Calculated properties

- C15 CaRh<sub>2</sub>, neutral Ca vacancy, 24-atom supercell, Ca-rich conditions: DFT (PBEsol) formation enthalpy 3.73 eV
- NbMo<sub>3</sub>Se<sub>8</sub> [P-6m2, no. 187], neutral Se vacancy (site 4 of 4), vs. pure elements, 36 atoms/cell: DFT-LDA (remark: doubtful: it includes the strain energy of another functional's geometry) formation enthalpy 3.55 eV
- Cu<sub>5</sub>Sn [F-43m, no. 216], neutral Cu vacancy (6-fold site), 24-atom supercell, Cu-rich conditions: HSE06 hybrid DFT (remark: doubtful: it includes the strain energy of another functional's geometry) formation enthalpy 0.49 eV
- MgLaSn [P6<sub>3</sub>/mmc, no. 194], neutral antisite Mg on the Sn sublattice, vs. pure elements, 36 atoms/cell: PET-OMAD-S (machine-learned potential) (remark: doubtful: it relaxed to a cell whose proportions differ from the given one's by over 8%) formation enthalpy 1.35 eV
- K<sub>2</sub>Ag<sub>2</sub>ZrS<sub>4</sub> [C2, no. 5], neutral antisite Zr on the Ag sublattice (site 1 of 2), vs. pure elements, 36 atoms/cell: DFT (PBEsol) formation enthalpy -0.04 eV
- AcZn<sub>2</sub>VN<sub>4</sub> [I-42m, no. 121], neutral antisite Zn on the N sublattice, vs. pure elements, 32 atoms/cell: DFT (PBEsol) formation enthalpy 3.97 eV
- InAl3As3Sb [P1], neutral Sb-on-Al antisite (next to 2 As and 2 Sb), 32-atom cell, from the pure elements: DFT-LDA (remark: doubtful: it includes the strain energy of another functional's geometry) formation enthalpy 2.07 eV
- NbMo3As6 [Cm], neutral As vacancy (site 4 of 6), 30-atom cell, from the pure elements: HSE06 hybrid DFT (remark: doubtful: it includes the strain energy of another functional's geometry) formation enthalpy 3.32 eV
- Pt<sub>7</sub>Ge [Fm-3m, no. 225], neutral Pt vacancy (next to 12 Pt), 32-atom supercell, Pt-rich conditions: rMS-RPBEl formation enthalpy 0.92 eV
- V<sub>6</sub>PdAl [Pm-3, no. 200], neutral Pd vacancy, vs. pure elements, 32 atoms/cell: r2SCAN+D3(BJ) formation enthalpy 3.99 eV
- Cu<sub>7</sub>Zn [Fm-3m, no. 225], neutral Cu vacancy (next to 12 Cu), 32-atom supercell, Cu-rich conditions: HSE06 hybrid DFT (remark: doubtful: it includes the strain energy of another functional's geometry) formation enthalpy 0.92 eV
- BaSrHgSn [F-43m, no. 216], neutral Hg vacancy, vs. pure elements, 32 atoms/cell: HSE06 hybrid DFT (remark: doubtful: it includes the strain energy of another functional's geometry) formation enthalpy 0.70 eV
- Ir<sub>3</sub>Ni<sub>5</sub>Si<sub>8</sub> [Cm, no. 8], neutral Ir vacancy (6-fold site), vs. pure elements, 32 atoms/cell: HSE06 hybrid DFT (remark: doubtful: it includes the strain energy of another functional's geometry) formation enthalpy 3.02 eV
- Ga<sub>6</sub>Al<sub>2</sub>As<sub>3</sub>Sb<sub>5</sub> [Pm, no. 6], neutral As vacancy (site 3 of 3), vs. pure elements, 32 atoms/cell: HSE06 hybrid DFT (remark: doubtful: it includes the strain energy of another functional's geometry) formation enthalpy 4.05 eV
- LaVO<sub>4</sub> [I4<sub>1</sub>/a, no. 88], neutral native O interstitial, vs. pure elements, 48 atoms/cell: WC (remark: doubtful: it includes the strain energy of another functional's geometry) formation enthalpy 1.09 eV
- HfTa<sub>3</sub>Nb<sub>2</sub>N<sub>6</sub> [P3m1, no. 156], neutral Nb vacancy (site 2 of 2), vs. pure elements, 48 atoms/cell: r2SCAN+SOC (remark: doubtful: it includes the strain energy of another functional's geometry) formation enthalpy 2.41 eV
- Sc<sub>3</sub>AlO<sub>6</sub> [C2/m, no. 12], neutral Sc vacancy (6-fold site), vs. pure elements, 40 atoms/cell: r2SCAN+rVV10 (remark: doubtful: it includes the strain energy of another functional's geometry) formation enthalpy 12.95 eV
- Co<sub>3</sub>Cu<sub>3</sub>Al<sub>8</sub> [P-1, no. 2], neutral antisite Cu on the Al sublattice (site 1 of 4), vs. pure elements, 28 atoms/cell: HSE06 hybrid DFT (remark: doubtful: it includes the strain energy of another functional's geometry) formation enthalpy 1.35 eV
- In2Ga3AlAs6 [Pmm2], neutral In-on-Ga antisite (site 2 of 2), 48-atom cell, from the pure elements: DFT (PBEsol) formation enthalpy 0.29 eV
- IrPtGe<sub>2</sub> [P2<sub>1</sub>/m, no. 11], neutral Pt vacancy, vs. pure elements, 32 atoms/cell: DFT (PBEsol) formation enthalpy 1.75 eV
- PdAu<sub>6</sub>Cu [P4/mmm, no. 123], neutral native Cu interstitial, vs. pure elements, 32 atoms/cell: HSE06 hybrid DFT (remark: doubtful: it includes the strain energy of another functional's geometry) formation enthalpy 2.33 eV
- AuCu2Zn [P4/mmm], neutral Au-on-Cu antisite, 32-atom cell, from the pure elements: r2SCAN meta-GGA formation enthalpy 0.09 eV
- Ti<sub>5</sub>Pt<sub>4</sub>Pd [P4/mmm, no. 123], neutral antisite Pd on the Pt sublattice (site 1 of 2), vs. pure elements, 40 atoms/cell: r2SCAN+SOC (remark: doubtful: it includes the strain energy of another functional's geometry) formation enthalpy 0.78 eV
- ordered RuGe<sub>0.125</sub>Si<sub>0.875</sub> [P4/mmm, no. 123], neutral antisite Ge on the Si sublattice (site 1 of 5), vs. pure elements, 32 atoms/cell: optB88-vdW (remark: doubtful: it includes the strain energy of another functional's geometry) formation enthalpy 0.93 eV